With PBEsol, we obtain for amorphous AuAl2 (melt-quenched) (remark: a learned potential made the glass) a typical distance from Au to the nearest Au of 2.92 Å, a typical distance from Au to the nearest Al of 2.55 Å and a typical distance from Al to the nearest Al of 2.74 Å.